Relaxed structures from a DFT study of N on Si's site at the Si core of the 30° Shockley partial in SiC (F-43m)

They can include metastable forms and reference structures, such as a clean host or a free molecule. Learned potentials proposed many of the starting structures, and made any amorphous part.

The defect in the dipole's cell (C288NSi287, net moment 1 μB), relaxed in r2SCAN:
576
Lattice="16.4965 -15.1155 0.7512 15.6266 15.1155 -0.6638 0 0 12.3218" pbc="T T T"
C 9.607 7.234 -0.274
Si 20.335 5.351 -0.16
C 20.318 7.228 -0.169
Si 11.405 7.856 -0.191
Si 22.091 7.855 -0.223
C 11.425 9.748 -0.175
C 16.849 2.198 -0.05
Si 13.27 2.826 -0.089
Si 18.611 2.833 -0.074
C 13.221 4.711 -0.141
C 18.568 4.716 -0.119
Si 15.001 5.339 -0.12
C 14.985 7.225 -0.133
Si 16.765 7.853 -0.128
C 16.771 9.739 -0.107
Si 13.22 10.373 -0.114
Si 18.548 10.364 -0.124
C 18.57 12.249 -0.074
Si 11.667 0.3 0.043
Si 16.937 0.313 0.037
C 13.27 12.263 -0.048
Si 15.068 12.899 -0.025
C 9.974 -0.364 0.116
Si 9.989 -2.255 0.23
Si 20.654 -2.175 0.187
C 22.527 -5.314 0.319
C 24.336 -2.726 0.334
Si 8.253 -4.82 0.367
Si 24.322 -4.66 0.389
C 8.274 -2.998 0.36
C 6.463 -5.395 0.454
Si 4.707 -2.233 0.546
Si 26.181 -2.168 0.624
C 4.736 -0.336 0.656
Si 3.049 0.321 0.74
C 31.689 -0.321 0.836
C 26.527 -0.365 0.882
Si 29.932 0.312 0.883
C 3.237 2.213 0.91
Si 5.058 2.824 0.972
C 5.098 4.719 1.057
Si 26.484 2.795 1.151
C 26.511 4.701 1.177
Si 6.903 5.325 1.189
Si 8.708 7.879 1.239
C 7.369 -0.503 1.259
C 8.784 2.146 1.317
C 10.524 4.704 1.329
Si 22.988 5.382 1.299
C 22.981 7.25 1.298
C 24.668 2.159 1.388
Si 10.564 2.811 1.385
Si 21.25 2.86 1.416
C 15.9 4.712 1.43
C 21.225 4.737 1.373
Si 12.312 5.336 1.382
Si 17.673 5.342 1.421
C 12.304 7.226 1.363
C 17.656 7.225 1.409
Si 14.092 7.853 1.404
Si 19.43 7.853 1.382
C 14.107 9.743 1.427
C 19.43 9.733 1.399
Si 15.892 10.371 1.444
C 14.178 2.195 1.475
C 19.503 2.209 1.473
Si 15.947 2.827 1.477
C 15.935 12.261 1.503
Si 17.721 12.896 1.493
C 12.524 -0.326 1.621
C 17.845 -0.315 1.588
C 23.222 -0.122 1.603
Si 9.001 0.269 1.571
Si 14.279 0.309 1.586
Si 19.598 0.326 1.562
C 14.403 -12.906 1.685
Si 16.185 -12.272 1.666
C 16.231 -10.38 1.728
Si 18.019 -9.749 1.741
Si 16.22 -4.721 1.74
C 16.176 -2.834 1.691
Si 12.61 -2.212 1.708
Si 17.946 -2.2 1.687
Si 12.671 -9.769 1.78
C 12.68 -7.879 1.798
C 18.037 -7.855 1.765
Si 14.459 -7.242 1.765
Si 19.827 -7.223 1.8
C 14.444 -5.354 1.753
C 19.828 -5.323 1.783
Si 10.888 -4.74 1.817
Si 21.621 -4.674 1.83
C 10.856 -2.856 1.781
C 21.603 -2.756 1.769
Si 7.36 -2.305 1.84
Si 23.408 -2.075 1.805
C 23.415 -7.878 1.919
Si 9.134 -7.256 1.898
C 9.125 -5.386 1.909
C 25.221 -5.323 1.962
Si 5.576 -4.764 2.009
C 5.591 -2.893 2.036
N 24.44 0.721 1.975
Si 27.028 -4.725 2.106
Si 5.798 0.275 2.112
C 27.067 -2.84 2.18
Si 28.881 -2.213 2.25
C 2.191 -0.324 2.273
Si 0.443 0.316 2.32
C 29.027 -0.321 2.404
Si 27.268 0.313 2.447
C 5.989 2.156 2.502
C 27.381 2.206 2.647
Si 25.652 5.373 2.735
Si 7.816 2.747 2.78
C 7.812 4.668 2.766
C 23.864 4.811 2.832
Si 9.606 5.324 2.841
C 9.608 7.232 2.806
Si 23.835 2.971 2.858
C 13.218 4.707 2.94
Si 20.335 5.357 2.923
C 14.987 7.225 2.948
C 20.32 7.235 2.912
Si 11.404 7.857 2.89
Si 22.093 7.867 2.856
C 11.422 9.752 2.907
C 11.481 2.184 2.968
C 16.85 2.199 3.031
C 22.112 2.263 2.973
Si 13.264 2.82 2.994
Si 18.609 2.836 3.01
C 18.569 4.719 2.962
Si 15 5.337 2.962
Si 16.768 7.854 2.953
C 16.778 9.742 2.974
Si 13.217 10.374 2.968
Si 18.559 10.369 2.956
C 13.261 12.264 3.035
C 18.602 12.26 3.004
C 15.191 -0.321 3.131
C 20.457 -0.3 3.139
Si 11.584 0.302 3.135
Si 16.942 0.314 3.116
Si 22.158 0.384 3.074
Si 15.057 12.899 3.056
C 17.06 -12.903 3.196
Si 13.525 -12.275 3.244
Si 18.856 -12.272 3.209
C 13.512 -2.843 3.246
Si 15.273 -2.206 3.218
C 9.791 -0.344 3.217
C 13.562 -10.385 3.302
C 18.905 -10.379 3.281
Si 15.343 -9.752 3.278
Si 20.701 -9.757 3.337
C 15.353 -7.863 3.301
Si 11.799 -7.243 3.349
Si 17.136 -7.232 3.301
C 11.786 -5.364 3.341
C 17.124 -5.344 3.288
Si 13.552 -4.727 3.294
Si 18.906 -4.711 3.305
C 18.861 -2.825 3.252
Si 9.945 -2.221 3.314
Si 20.636 -2.177 3.27
C 10.03 -7.876 3.41
C 20.723 -7.857 3.354
Si 22.517 -7.229 3.43
C 22.526 -5.316 3.398
C 24.34 -2.741 3.411
C 6.456 -5.375 3.535
Si 8.219 -4.739 3.453
Si 24.321 -4.668 3.464
C 8.181 -2.82 3.452
Si 4.769 -2.242 3.622
Si 26.17 -2.176 3.706
C 4.949 -0.348 3.712
Si 3.148 0.305 3.802
Si 24.722 0.571 3.831
C 31.653 -0.321 3.921
C 26.338 -0.294 3.966
Si 29.9 0.318 3.969
C 3.261 2.201 3.983
Si 5.073 2.813 4.045
C 5.104 4.713 4.129
Si 26.529 2.9 4.21
C 24.767 2.339 4.331
C 26.546 4.767 4.25
Si 6.905 5.323 4.265
Si 8.708 7.879 4.319
C 8.751 2.128 4.417
C 10.516 4.695 4.411
Si 22.983 5.398 4.391
C 12.302 7.223 4.443
C 22.979 7.261 4.383
Si 10.551 2.797 4.473
Si 21.24 2.87 4.51
C 15.901 4.711 4.511
C 21.221 4.746 4.462
Si 12.309 5.331 4.463
Si 17.674 5.342 4.503
C 17.656 7.225 4.49
Si 14.092 7.851 4.483
Si 19.43 7.852 4.465
C 14.108 9.741 4.505
C 19.428 9.731 4.483
Si 15.894 10.37 4.522
C 23.196 -0.243 4.568
Si 14.283 0.309 4.649
C 14.18 2.195 4.554
C 19.494 2.214 4.563
Si 15.949 2.827 4.559
C 15.938 12.26 4.575
Si 17.724 12.897 4.564
Si 16.178 -12.27 4.747
C 12.532 -0.329 4.669
C 17.828 -0.315 4.679
Si 19.572 0.33 4.662
C 14.393 -12.903 4.767
C 16.227 -10.379 4.808
Si 18.014 -9.749 4.821
C 18.032 -7.857 4.845
Si 14.465 -7.232 4.847
C 14.447 -5.348 4.836
Si 16.221 -4.718 4.821
C 10.857 -2.86 4.836
C 16.173 -2.833 4.773
C 21.578 -2.796 4.846
Si 12.61 -2.214 4.775
Si 17.941 -2.2 4.771
Si 8.93 0.262 4.824
Si 12.69 -9.738 4.859
C 12.691 -7.858 4.879
Si 19.821 -7.229 4.881
C 19.818 -5.335 4.863
Si 10.889 -4.741 4.883
Si 21.607 -4.694 4.911
Si 23.367 -2.122 4.866
C 23.416 -7.879 4.996
Si 9.135 -7.253 4.959
C 9.127 -5.386 4.955
C 25.219 -5.323 5.041
Si 5.574 -4.769 5.102
C 5.579 -2.901 5.149
Si 7.338 -2.298 5.102
Si 27.024 -4.718 5.186
C 27.057 -2.819 5.26
Si 28.873 -2.206 5.333
C 2.203 -0.322 5.316
Si 0.449 0.317 5.372
Si 5.723 0.292 5.365
C 28.974 -0.311 5.487
Si 27.209 0.346 5.557
C 5.956 2.18 5.601
C 7.342 -0.49 5.682
C 27.365 2.233 5.721
C 7.806 4.676 5.847
Si 25.654 5.385 5.814
Si 7.797 2.762 5.87
Si 23.891 2.9 5.899
C 23.879 4.774 5.898
Si 9.604 5.326 5.922
C 9.607 7.234 5.886
Si 22.09 7.861 5.941
C 11.498 2.186 6.047
C 22.152 2.235 6.026
C 13.222 4.711 6.02
C 18.567 4.719 6.047
Si 15.002 5.339 6.042
Si 20.334 5.356 6.009
C 14.987 7.225 6.028
C 20.319 7.232 5.997
Si 11.404 7.857 5.967
Si 16.766 7.852 6.034
C 11.423 9.753 5.982
Si 13.22 10.374 6.044
Si 18.549 10.364 6.038
Si 22.261 0.356 6.102
C 16.847 2.199 6.116
Si 13.271 2.825 6.073
Si 18.607 2.836 6.096
C 16.773 9.738 6.054
C 18.572 12.249 6.086
C 13.268 12.266 6.107
Si 15.068 12.9 6.131
C 15.173 -0.319 6.217
C 20.505 -0.296 6.19
Si 11.668 0.3 6.204
Si 16.932 0.313 6.203
C 17.062 -12.903 6.268
Si 13.521 -12.267 6.326
Si 18.859 -12.274 6.283
C 13.502 -2.837 6.328
C 18.86 -2.826 6.331
Si 15.266 -2.204 6.3
Si 20.635 -2.181 6.344
C 9.976 -0.363 6.278
C 13.564 -10.377 6.382
C 18.906 -10.382 6.356
Si 20.703 -9.764 6.414
Si 15.344 -9.75 6.359
C 15.355 -7.861 6.382
C 20.722 -7.864 6.433
Si 11.798 -7.234 6.43
Si 17.136 -7.233 6.382
C 11.778 -5.353 6.423
C 17.124 -5.344 6.369
Si 13.548 -4.721 6.375
Si 18.905 -4.714 6.385
Si 9.99 -2.254 6.391
C 10.023 -7.856 6.492
Si 22.516 -7.236 6.51
C 22.52 -5.327 6.478
Si 8.254 -4.817 6.528
Si 24.315 -4.674 6.544
C 8.275 -2.997 6.521
C 24.32 -2.751 6.488
C 6.464 -5.391 6.617
Si 4.708 -2.234 6.707
Si 26.15 -2.168 6.798
C 4.738 -0.336 6.816
Si 3.051 0.321 6.898
C 31.676 -0.319 6.988
Si 29.916 0.319 7.031
C 26.295 -0.28 7.087
C 3.237 2.213 7.07
Si 5.058 2.823 7.133
C 5.097 4.717 7.218
Si 26.52 2.894 7.294
C 26.543 4.765 7.331
Si 6.903 5.323 7.35
C 7.37 -0.503 7.42
C 24.748 2.348 7.425
Si 8.708 7.878 7.4
C 8.784 2.147 7.478
Si 10.564 2.811 7.546
C 10.523 4.704 7.49
C 21.233 4.731 7.537
Si 12.312 5.336 7.542
Si 22.995 5.382 7.46
C 12.304 7.227 7.522
C 22.984 7.251 7.463
Si 19.431 7.854 7.546
C 14.178 2.196 7.639
C 19.514 2.208 7.637
Si 15.948 2.827 7.642
Si 21.269 2.849 7.576
C 15.901 4.712 7.593
Si 17.674 5.343 7.585
C 17.656 7.226 7.572
Si 14.092 7.854 7.563
C 14.107 9.743 7.584
C 19.431 9.734 7.562
Si 15.893 10.371 7.603
C 23.086 -0.305 7.653
Si 9.001 0.269 7.733
Si 19.605 0.324 7.724
C 15.936 12.261 7.659
Si 17.722 12.897 7.651
C 14.396 -12.902 7.842
Si 16.182 -12.272 7.824
Si 17.945 -2.2 7.85
C 12.526 -0.325 7.784
C 17.849 -0.315 7.753
Si 14.281 0.31 7.75
Si 24.727 0.528 7.751
C 16.229 -10.381 7.888
Si 18.016 -9.753 7.901
Si 12.689 -9.738 7.938
C 18.031 -7.862 7.925
Si 14.465 -7.231 7.926
C 14.447 -5.347 7.914
C 19.812 -5.343 7.943
Si 16.221 -4.718 7.901
C 10.857 -2.854 7.943
C 16.175 -2.832 7.852
C 21.559 -2.818 7.927
Si 12.611 -2.211 7.869
Si 23.336 -2.154 7.945
C 12.691 -7.857 7.957
Si 19.819 -7.235 7.961
Si 10.889 -4.737 7.978
Si 21.599 -4.707 7.99
Si 7.361 -2.305 8.002
C 23.415 -7.881 8.079
Si 9.137 -7.251 8.06
C 9.126 -5.383 8.071
C 25.22 -5.324 8.121
Si 5.577 -4.766 8.173
C 5.591 -2.893 8.198
Si 27.028 -4.724 8.263
C 27.069 -2.832 8.329
Si 5.798 0.275 8.273
Si 28.888 -2.215 8.408
C 2.193 -0.324 8.428
Si 0.446 0.317 8.471
C 29.035 -0.322 8.553
Si 27.302 0.323 8.634
C 5.989 2.156 8.664
C 27.377 2.223 8.799
Si 7.815 2.747 8.941
C 7.812 4.668 8.927
Si 25.661 5.38 8.897
Si 23.893 2.94 9.005
C 23.878 4.791 8.99
Si 9.605 5.324 9.002
C 9.607 7.233 8.968
Si 11.404 7.856 9.048
Si 22.097 7.857 9.023
C 11.481 2.184 9.13
C 22.163 2.226 9.115
C 13.217 4.708 9.101
C 18.573 4.717 9.125
Si 14.999 5.338 9.123
Si 20.342 5.351 9.084
C 14.986 7.226 9.108
C 20.323 7.231 9.075
Si 16.767 7.855 9.114
C 11.423 9.749 9.063
C 16.777 9.743 9.134
Si 13.219 10.372 9.126
Si 18.558 10.37 9.118
Si 22.232 0.335 9.216
C 16.856 2.199 9.193
Si 13.263 2.82 9.155
Si 18.618 2.833 9.171
C 13.267 12.262 9.19
C 18.601 12.261 9.165
Si 15.063 12.899 9.213
C 15.198 -0.319 9.296
C 20.495 -0.307 9.293
Si 11.584 0.302 9.297
Si 16.954 0.314 9.282
C 17.059 -12.902 9.353
Si 13.528 -12.266 9.405
Si 18.855 -12.272 9.368
C 18.904 -10.381 9.442
Si 15.345 -9.749 9.439
C 17.122 -5.344 9.45
C 13.514 -2.84 9.409
C 18.858 -2.829 9.414
Si 15.276 -2.205 9.381
Si 20.634 -2.191 9.431
C 9.791 -0.344 9.378
C 13.566 -10.376 9.462
Si 20.701 -9.759 9.498
C 15.355 -7.86 9.462
C 20.721 -7.861 9.516
Si 11.803 -7.238 9.511
Si 17.136 -7.232 9.462
C 11.787 -5.36 9.503
Si 13.554 -4.724 9.456
Si 18.904 -4.716 9.467
Si 9.945 -2.222 9.476
C 10.033 -7.871 9.573
Si 22.517 -7.233 9.592
C 22.523 -5.324 9.558
Si 8.22 -4.741 9.616
Si 24.32 -4.671 9.625
C 8.181 -2.822 9.614
C 24.335 -2.743 9.568
C 6.458 -5.381 9.7
Si 4.769 -2.242 9.783
Si 26.191 -2.19 9.875
C 4.948 -0.348 9.873
Si 3.147 0.306 9.962
C 31.672 -0.322 10.072
Si 29.93 0.319 10.118
Si 24.792 0.516 10.122
C 3.261 2.201 10.144
C 26.439 -0.325 10.171
Si 5.072 2.813 10.206
C 5.104 4.713 10.291
Si 26.538 2.893 10.384
C 26.549 4.762 10.415
Si 6.905 5.324 10.427
C 24.783 2.324 10.528
Si 8.707 7.881 10.481
C 8.75 2.128 10.578
Si 10.55 2.797 10.634
C 10.516 4.695 10.572
C 21.232 4.729 10.617
Si 12.309 5.331 10.623
Si 22.999 5.363 10.557
C 12.301 7.223 10.603
C 22.987 7.237 10.55
Si 14.09 7.852 10.644
Si 19.429 7.851 10.624
C 19.427 9.73 10.644
C 14.181 2.195 10.714
C 19.512 2.207 10.718
Si 15.95 2.827 10.718
Si 21.264 2.85 10.654
C 15.901 4.712 10.67
Si 17.674 5.342 10.662
C 17.655 7.225 10.65
C 14.106 9.742 10.666
Si 15.892 10.371 10.683
C 15.937 12.262 10.737
Si 17.724 12.898 10.725
C 12.533 -0.329 10.83
C 17.856 -0.315 10.845
C 23.213 -0.264 10.777
Si 14.284 0.309 10.81
Si 19.615 0.324 10.823
C 14.397 -12.901 10.924
Si 16.18 -12.268 10.906
C 16.178 -2.832 10.936
Si 12.611 -2.215 10.936
Si 17.949 -2.2 10.934
C 16.228 -10.378 10.97
Si 12.692 -9.74 11.022
Si 18.015 -9.748 10.982
C 12.692 -7.859 11.041
C 18.033 -7.857 11.006
Si 14.466 -7.232 11.008
Si 19.822 -7.229 11.042
C 14.448 -5.347 10.998
C 19.819 -5.335 11.024
Si 10.889 -4.743 11.046
Si 16.223 -4.717 10.983
C 10.857 -2.862 10.998
C 21.582 -2.802 11.007
Si 23.374 -2.131 11.037
Si 8.928 0.262 10.985
Si 9.137 -7.262 11.125
C 9.127 -5.392 11.119
Si 21.609 -4.696 11.071
C 23.416 -7.878 11.159
C 25.22 -5.32 11.205
Si 5.573 -4.77 11.263
Si 27.03 -4.729 11.346
C 5.578 -2.902 11.31
Si 7.337 -2.298 11.263
C 27.075 -2.847 11.416
Si 28.888 -2.212 11.493
C 2.205 -0.321 11.477
Si 0.453 0.317 11.534
Si 5.721 0.292 11.526
C 29.057 -0.32 11.637
Si 27.307 0.323 11.707
C 7.34 -0.49 11.842
C 5.956 2.18 11.762
C 27.379 2.213 11.884
Si 7.796 2.762 12.032
C 7.806 4.676 12.009
Si 25.653 5.359 11.983
Si 23.892 2.829 12.11
C 23.89 4.723 12.09
Si 9.603 5.326 12.083
C 11.498 2.186 12.207
C 22.142 2.236 12.191
Si 22.318 0.379 12.309
C 17.064 -12.902 12.429
Si 18.86 -12.272 12.444
C 15.176 -0.32 12.375
C 20.555 -0.296 12.382
Si 13.526 -12.273 12.492
C 13.563 -10.383 12.545
C 18.907 -10.38 12.517
Si 15.344 -9.751 12.522
C 15.355 -7.862 12.543
Si 17.138 -7.231 12.544
C 17.128 -5.342 12.531
Si 13.547 -4.725 12.537
Si 18.911 -4.708 12.547
C 13.502 -2.839 12.49
C 18.872 -2.82 12.495
Si 15.267 -2.205 12.461
Si 20.704 -9.76 12.575
C 20.725 -7.859 12.595
Si 11.794 -7.244 12.593
C 11.776 -5.36 12.585
C 10.021 -7.874 12.657
Si 22.519 -7.229 12.673
